Calculations on GeC7 (space group P-43m, No. 215) with DFT (LDA) yield a formation enthalpy of 0.71 eV atom⁻¹.
Calculations on the (100) surface of Ga2S2Se (space group Imm2, No. 44) (slab thickness = 3.7 Å) with HSE06@PBE yield a calculated minimum vertical band gap of 3.718 eV.
With DFT-r2SCAN, we obtain for Mo6CoNiB6 (space group C2/m, No. 12) a mean atomic volume of 10.2 Å³ per atom.
Calculations on the (100) surface of CoFe (space group Cmmm) (4.2 Å film) with DFT-PBEsol yield a calculated energy gap of 0.00 eV. In experiments on bulk CoFe (phase not stated), the band gap is 0 eV (metallic, no gap).